RPBE on r2SCAN+rVV10 geometries run on shorted MIM structure with VN(001) plates and a (001)-oriented P4mm PbTiO3 insulator, 16 cation planes thick, ending in TiO2 below and PbO above, rock-salt VN strained to fit the film, abrupt single-domain model, polarized away from the top interface (remark: the same calculation in HSE06 missed its lab check; the electrode is strained by up to 5.3%; sensitive to the k-mesh; carriers spilled into the film in r2SCAN+rVV10, so barriers and fields reflect a pinned band edge, not the interface) finished: electron SBH at the interface on the tail side of the polarization vector = -0.17 eV, electron Schottky barrier height with polarization pointing toward the interface = -0.25 eV, Schottky barrier for holes ΦBp (P away from the contact) = 1.91 eV, hole SBH at the interface on the head side of the polarization vector = 2.00 eV
TASK run on near-interfacial O_i defect in an a-SiO2/a-InGaZnO4 stack, site 4.7 Å deep on the a-InGaZnO4 side of interface 1, coordination 1 Ga + 1 In + 1 O for q = +2, 2 Ga + 2 In for q = -2 (remark: one site in one model; includes a wider rearrangement of the stack; the defect moves or rebonds away from this site; not converged with the cell's size; its depth differs with its charge; the same calculation in HSE06 missed its lab check) finished: effective electron correlation energy, U_eff, of the defect in charge state 0 = 1.43 eV